1. bare W(110) versus amorphous Si3N4 with 4.3 NH2 and 4.3 NH per nm², initial uptake of Mo(C6H6)2 after the inhibitor (dimethylamino)trimethylsilane (100 Pa; a full layer wherever it stays), precursor at 10 Pa: transition-state theory on rev-vdW-DF2//r2SCAN+rVV10 (no better than guessing on published processes) (remark: this method missed its lab check on sticking probabilities; first steps on ideal surfaces, not a film's selectivity; one patch of a glass that a learned potential made; the limits are for a further step that takes 1 s or no time; the slab has a lower form; this approach missed its lab check on selectivity; uptake on Si3N4 may be too low; uptake on W(110) is rough) lower bound on the uptake rate on W(110) relative to that on Si3N4 at 150 °C, as log10 0.8, lower bound on the uptake rate on W(110) relative to that on Si3N4 at 250 °C, as log10 0.7, lower bound on the uptake rate on W(110) relative to that on Si3N4 at 350 °C, as log10 0.7, upper bound on log10 of the uptake-rate ratio, W(110) to Si3N4, at 150 °C 4.4, upper bound on log10 of the uptake-rate ratio, W(110) to Si3N4, at 250 °C 3.5, upper bound on log10 of the uptake-rate ratio, W(110) to Si3N4, at 350 °C 2.9